Within DFT-PBE, a neutral Al vacancy in In2YAlN4 (space group P3m1) (under +1.5% of biaxial strain in the (0001) plane (on the ordered crystal's own axes), 32-atom cell, from the pure elements) is found to have a defect formation energy of 6.88 eV.